compound & symmetry & system & theory & remark & result \\
\hline
the gas-phase ion-pair formation e⁻ + P(iPr)3 → P(iPr)2⁻ + iPr⁺ + e⁻ & - & - & PBE0-D3(BJ)//ωB97X-D3(BJ) & not checked against measurements & thermochemical threshold energy at 0 K 9.19 eV \\
Ti diffusion along the coincidence interface of Rh(111) with Ti-terminated TiN(111) & - & 16:13 surface unit cells, twist angle 13.9°, in-plane strain in TiN of -0.4% and -0.4% & DFT-PBEsol & the same calculation in r2SCAN missed its lab check; an idealized interface & energy of the substitutional Ti above the most stable state of Ti there 0.00 eV \\
wurtzite AlN with C on 2.08% of the anion sites and O on 2.08% of the anion sites & - & stress-free, Al48CN46O cell, uniform polarization reversal through the layered hexagonal structure & DFT-PBEsol & the same calculation in r2SCAN+rVV10 missed its lab check; real films switch at far lower fields & intrinsic coercive field from the path's steepest slope (forward) 26.9 MV/cm; intrinsic coercive field from the path's steepest slope (backward) 27.0 MV/cm \\
rutile GeO$_{2}$ & P4$_{2}$/mnm & Al on the Ge site next to Al on the Ge site, charge state -1, total spin 1/2, point group approx. Cs & DD-PBE0 on HSE06 geometries & - & net spin on all the Al atoms -0.01 electrons; net spin on all the Ge atoms -0.01 electrons; net spin on all the O atoms 1.03 electrons \\
Si$_{0.5}$Ge$_{0.5}$(100)(2×1) with two Cl per dimer (one on each atom) & - & etch step (*Si)SiCl3 + HCl(g) → *SiH + SiCl4(g) (HCl breaking the last Si-Si back bond; once the site has reacted with 2 HCl), initial-state bond distances at the Si site: 2.04, 2.04 and 2.04 Å to Cl, 2.38 Å to another Si, with the 2.38 Å bond breaking, surface cell of 1.22 nm² & HSE06-D3(BJ)//r2SCAN+rVV10 & r2SCAN+rVV10 missed its lab check on barriers; a higher saddle may lie on the way; a lower path may exist; includes the strain of a crowded layer; one random arrangement of the alloy & activation barrier (from the adsorbed state) 2.00 eV; transition-state energy (relative to the separated reactants) 1.82 eV; overall barrier (largest rise from any state to a later one, desorption included) 2.00 eV \\
monoclinic ZrO2 & P21/c & Be on Zr's site & DD-RSH-CAM & - & transition level above valence band (+2/+1) 1.94 eV \\
amorphous Si$_{3}$N$_{4}$ with 4.3 NH$_{2}$/nm² and 4.3 NH/nm² & - & band of the antisymmetric C-H stretch of CH3 bonded to N (the 2nd highest in wavenumber of 3 such; 4 modes per cell) at the reacting site after the step N-H* + Hf(NMe2)4 → N-Hf(NMe2)3* + HNMe2, 1.2 nm² per periodic cell & DFT-PBEsol & not checked against measurements; one small patch, and a learned potential made the glass; the product may have lower forms; rough, from few k-points & infrared intensity (per cell, summed over both in-plane directions) 82 km/mol \\
a parallel bilayer of CdCl2 on HfSe2 sliding from AbC AbC to AbC BcA stacking & - & sites lettered from the bottom, anions in capitals, strained to a common lattice & r2SCAN+rVV10 & not checked against measurements & lattice constant 3.769 Å; biaxial strain of the HfSe2 layer 0.54 %; biaxial strain of the CdCl2 layer -1.15 %; change in the electrostatic potential step (vacuum above minus below) -37.9 mV; switchable 2D polarization (half the magnitude of the change in the vertical dipole per area) 0.168 pC/m; interlayer binding energy (in AbC AbC stacking) 13.80 meV/Å² \\
Zr substituting for Ni at the Σ9 (221)[1-10] symmetric tilt grain boundary in CsCl-type NiAl & - & one Zr per 0.25 nm² of grain boundary, 0 K tensile test along the boundary normal without Poisson contraction, 56-site bicrystal, smallest width 4.0 Å, boundary separation 14 Å, strain referenced to the pristine bicrystal length, tensile positive & DFT-PBEsol & a lower structure of the boundary may exist; not fully relaxed; a rearranged structure's, as it has already given way in part & normal stress (at 30% strain) 11.9 GPa \\
Si(100)-(2×1), with one H on each dimer atom & - & band of the Si-H stretch of SiH bonded to three Si (one mode per cell) at the reacting site before the step Si-H* + SiPh(OMe)3 → Si-SiPh(OMe)2* + MeOH, 1.2 nm² cell & rev-vdW-DF2 & - & harmonic wavenumber 2081 cm-1 \\
an O vacancy with added N near the interface of amorphous Al2O3 on amorphous In3GaZn2O8 & - & 0.4 Å into the amorphous Al2O3 from interface 2 & DFT-r2SCAN & one site in one model; a metastable level in HSE06; the defect moves or rebonds away from this site; includes a wider rearrangement of the stack; the same calculation in HSE06 missed its lab check & transition level above valence band of amorphous In3GaZn2O8 (+4/+3) 1.01 eV; transition level above valence band of amorphous In3GaZn2O8 (+3/+2) 0.31 eV \\
0.25 ML O(fcc)/Ir(111)-(2×2) & - & Cl atom (bonded to Ir of the surface) of reacted MoCl5 (split into Cl4Mo (on Ir and O) and Cl (on Ir)), adsorption density 0.98 nm⁻² & r2SCAN ΔSCF on r2SCAN+rVV10 geometries & its lab check passed, but had no case like this; other products may be lower & core-level Cl 2p3/2 binding energy (from the Fermi level, calibrated to one measured line) 196.76 eV \\
Ti5Si3 & P63/mcm & Fe migration by the interstitial mechanism & RPBE on r2SCAN geometries & not checked against measurements & migration barrier (along [001]) 0.22 eV; migration barrier (in all three dimensions) 1.91 eV; solution energy at the highest saddle (against bulk Fe) 1.31 eV \\
HfZrO$_{4}$ & Pc & Mg on the Hf site next to C on the O site, polar orthorhombic phase, Hf and Zr in alternate (001) planes, charge -1, spin 1/2, on the O site with 2 Hf and 1 Zr at a mean 2.11 Å, about C1 symmetry, nucleus: Zr with 6 O at 2.06 to 2.44 Å and 1 C at 2.31 Å, 2.31 Å from the atom with the most spin & DFT-HSE06 & - & net f spin on the atom (in its PAW sphere) 0.001 electrons \\
bare GaN (10$\bar{1}$0) substrate & - & surface Ga atom (bonded to 3 N, and to Cl of the adsorbate; 0.2 Å below the adsorbate-free surface's top heavy atom; one of 3 alike) beside reacted Si2Cl6 (split into Cl4Si2 (on Ga and N) and 2 × Cl (on Ga)), adsorption density 1.01 nm⁻² & r2SCAN+rVV10 & other products may be lower & shortest bond length Ga-N 1.82 Å; longest bond length Ga-N 1.94 Å; bond length Ga-Cl (to the adsorbate) 2.46 Å \\
ferroelectric Pca2_1 Hf$_{0.5}$Zr$_{0.5}$O$_{2}$(001) film sandwiched between W(110) electrodes under short-circuit conditions & - & 8 cation planes thick, ordered alloy, bcc W strained to fit the film, single domain, polarization counted from cubic fluorite, with Ga in place of all the outermost cations and 1/2 O removed for each outermost cation at its top interface, polarized away from the top interface, at the interface that the polarization points toward & r2SCAN+rVV10 & not checked against measurements; an interface reacted & areal density of contacts from the film's O to the electrode's W 8.8 per nm²; shortest length of contacts from the film's O to the electrode's W 2.01 Å; mean length of contacts from the film's O to the electrode's W 2.07 Å; areal density of contacts from the film's Zr to the electrode's W 15.1 per nm²; shortest length of contacts from the film's Zr to the electrode's W 2.86 Å; mean length of contacts from the film's Zr to the electrode's W 3.29 Å \\
bare anatase TiO2(101) & - & C atom (bonded to O and 2 C; one of 2 alike) of intact adsorbed acetylacetone (enol), coverage 0.86 per nm² & HSE06 ΔSCF on r2SCAN+rVV10 geometries & less sure, as electrons probably drifted into a level that the hole pulls down & core-level C 1s binding energy (from the vacuum level of the adsorbate-free surface, calibrated to one measured line) 293.48 eV \\
alpha-Al$_{2}$O$_{3}$ & - & La on the Al site next to Ga on the Al site, charge -2, atom: Al with 6 O at 1.86 to 1.96 Å, 2.9 Å from the defect & DFT-r2SCAN & - & Bader charge of Al (ground state) 2.52 e; change in the Bader charge of Al (from the perfect crystal) 0.00 e \\
amorphous In-Zn-O with In:Zn = 1:1 & - & O atom (bonded to 3 In and 1 Zn; to 2 In and 1 Zn without the defect; 3.24 Å from the defect) at an O vacancy (charge +2; the missing O was bonded to 2 In and 2 Zn; nearest metals In at 2.1 Å, In at 2.2 Å, Zn at 2.4 Å, Zn at 2.7 Å and Zn at 3.3 Å) & DFT-r2SCAN & such values missed their lab check; a learned potential made the glass & quadrupole coupling C_Q of ¹⁷O 1.64 MHz; field-gradient asymmetry η 0.89 \\
gaseous YH(OiPr)2 & - & name: hydridodiisopropoxoyttrium & binary-encounter-Bethe (BEB) theory on Hartree-Fock orbitals with an ωB97M-V threshold & not checked against measurements & electron-impact ionization rate coefficient (Maxwellian electrons, kT = 2 eV) 5.7e-16 m³/s; electron-impact ionization rate coefficient (Maxwellian electrons, kT = 3 eV) 4.4e-15 m³/s; electron-impact ionization rate coefficient (Maxwellian electrons, kT = 5 eV) 2.9e-14 m³/s; electron-impact ionization rate coefficient (Maxwellian electrons, kT = 10 eV) 1.5e-13 m³/s \\
Pt(111)/wz-AlN(0001)/Pt(111) heterostructure under short-circuit conditions & - & 8 cation planes thick, fcc Pt strained to fit the film, abrupt single-domain model, with 1/3 N removed and 1/3 O added for each outermost cation at its top interface, polarized away from the top interface & PBEsol with a finer k-mesh on r2SCAN+rVV10 geometries & not checked against measurements; an electrode reconstructed; an electrode reconstructed in the reference capacitor; includes any change in the interface's reconstruction & energy change from the stoichiometric interface (relative to N2 and O2 at 0 K, uncorrected) -3.45 eV per N replaced \\
amorphous oxide with a metal composition of In:Ga:Zn = 2:1:3 & - & O atom (bonded to 4 In; 3.74 Å from the defect) at interstitial H (charge +1; as a hydroxyl; nearest metals In at 2.5 Å, Zn at 2.6 Å, In at 2.6 Å, Zn at 2.7 Å and Zn at 2.8 Å) & DFT-r2SCAN & such values missed their lab check; a learned potential made the glass & quadrupole coupling C_Q of ¹⁷O -1.37 MHz; field-gradient asymmetry η 0.82 \\
clean copper (111) surface & - & ordered monolayer of the phosphonic acid C6H2F5O3P (R-PO(OH)2 → RPO3H* + ½ H2, R = pentafluorophenyl), areal density 3.64 nm⁻², 2-molecule supercell & BEEF-vdW on rev-vdW-DF2 geometries & this kind of calculation missed its lab check; such changes were mostly too negative & change in work function on coating 0.43 eV \\
Rh(100) with adsorbed CH$_{3}$ & - & - & detailed balance with unit sticking on optB88-vdW//rev-vdW-DF2 & the same calculation in rev-vdW-DF2 missed its lab check on binding energies & log10 of the desorption rate constant in s⁻¹ (200 °C) -5.6; log10 of the desorption rate constant in s⁻¹ (300 °C) -1.8; log10 of the desorption rate constant in s⁻¹ (400 °C) 0.8 \\